Computed values

huntite-type YGa3(BO3)4 (space group R32) by r²SCAN with independent particles and HSE06's gap, at 589 nm -> Δn at 589 nm (for hν < direct Eg) 0.063, real part of the refractive index at 589 nm (provided the direct gap exceeds the photon energy) 1.79
monoclinic CaCuV2O7 (space group P2/c) by r²SCAN+U with independent particles and r²SCAN+U's gap, at 589 nm -> Δn at 589 nm (for hν < direct Eg) 0.341, real part of the refractive index at 589 nm (provided the direct gap exceeds the photon energy) 2.29
Ba3SiO5 (space group I4/mcm) by r²SCAN with independent particles and HSE06's gap, at 589 nm -> Δn at 589 nm (for hν < direct Eg) 0.010, real part of the refractive index at 589 nm (provided the direct gap exceeds the photon energy) 1.87
rhombohedral Mg2TeSe (space group R3m) by r²SCAN+rVV10 with independent particles and HSE06's gap, at 589 nm -> Δn at 589 nm (for hν < direct Eg) 0.010, real part of the refractive index at 589 nm (provided the direct gap exceeds the photon energy) 2.31
orthorhombic InAlSeS2 (space group Cmc21) by r²SCAN+rVV10 with independent particles and HSE06's gap, at 589 nm -> Δn at 589 nm (for hν < direct Eg) 0.068, real part of the refractive index at 589 nm (provided the direct gap exceeds the photon energy) 2.62
tetragonal KNaNbOF5 (space group P4/nmm) by r²SCAN with independent particles and HSE06's gap, at 589 nm -> Δn at 589 nm (for hν < direct Eg) 0.137, real part of the refractive index at 589 nm (provided the direct gap exceeds the photon energy) 1.50
monoclinic Gd2MoO6 by r²SCAN+U with independent particles and r²SCAN+U's gap, at 589 nm -> Δn at 589 nm (for hν < direct Eg) 0.133, real part of the refractive index at 589 nm (provided the direct gap exceeds the photon energy) 2.37
BaBiO(BO3) (space group Pnma) by r²SCAN with independent particles and HSE06's gap, at 589 nm -> Δn at 589 nm (for hν < direct Eg) 0.113, real part of the refractive index at 589 nm (provided the direct gap exceeds the photon energy) 1.97
trigonal Mg2VO3 (space group P-3m1) by r²SCAN+U with independent particles and r²SCAN+U's gap, at 589 nm -> Δn at 589 nm (for hν < direct Eg) 0.141, real part of the refractive index at 589 nm (provided the direct gap exceeds the photon energy) 2.02
rhombohedral CdAl4As4Se (space group R3m) by r²SCAN+rVV10 with independent particles and HSE06's gap, at 589 nm -> Δn at 589 nm (for hν < direct Eg) 0.066, real part of the refractive index at 589 nm (provided the direct gap exceeds the photon energy) 3.05
CdGeO3 ilmenite (space group R-3) by r²SCAN with independent particles and HSE06's gap, at 589 nm -> Δn at 589 nm (for hν < direct Eg) 0.022, real part of the refractive index at 589 nm (provided the direct gap exceeds the photon energy) 2.01
orthorhombic Y2W3O12 by r²SCAN with independent particles and HSE06's gap, at 589 nm -> Δn at 589 nm (for hν < direct Eg) 0.006, real part of the refractive index at 589 nm (provided the direct gap exceeds the photon energy) 1.72
Ga3O3N (space group R-3m) by r²SCAN+rVV10 with independent particles and HSE06's gap, at 589 nm -> Δn at 589 nm (for hν < direct Eg) 0.036, real part of the refractive index at 589 nm (provided the direct gap exceeds the photon energy) 2.05
tetragonal Ag2CuTaTe4 (space group P-42m) by r²SCAN+rVV10 with independent particles and HSE06's gap, at 589 nm -> Δn at 589 nm (for hν < direct Eg) 0.264, real part of the refractive index at 589 nm (provided the direct gap exceeds the photon energy) 3.38
orthorhombic MgGeN2 (space group Pna21) by r²SCAN with independent particles and HSE06's gap, at 589 nm -> Δn at 589 nm (for hν < direct Eg) 0.026, real part of the refractive index at 589 nm (provided the direct gap exceeds the photon energy) 2.14